Within RPBE ΔSCF on r2SCAN+rVV10 geometries, a surface Ti atom (bonded to 5 N, and to C of the adsorbate; 0.1 Å above the adsorbate-free surface's top heavy atom) beside the adsorbed product of the step GaEt3 → GaEt2* + Et* on clean TiN(100) (adsorption density 0.86 nm⁻²) (remark: its lab check passed, but had no case like this; its calibration, in a metal, may not carry over; the product may have lower forms) is found to have an EB(Ti 2p3/2) (EF = 0, calibrated to one experimental line) of 455.01 eV.